Calculated properties

Compound, Space group, Case, Theory, DOS within ~0.2 eV of E_F [states/eV per atom], Spin polarisation near the Fermi level [%], Highest spin magnetic moment among all atomic sites [μ_B]
Mn4CoAl5, P4/mmm, "(110) surface, 3.9 Å film", DFT-PBEsol, 0.788, -12.53, 2.750